monoclinic InS (C2/m), carriers: holes, level: amset-hse06, length: 16, thickness: 5, oxide: 1, gates: 2, supply: 0.7, off: -8 by DEVSIM, from AMSET on HSE06's bands => pFET on-current I_on 678 μA/μm